{"compound": "K2LiGaF6", "space_group": "Fm-3m", "system": "at 5 GPa", "method": "DFT-PBEsol", "conduction-band effective mass [m0]": 0.69}